First-principles data

Compound & Symmetry & Theory & B$_{0}$ [GPa] \\
\hline
PtCu6Zn & P4/mmm & DFT-PBEsol & 175 \\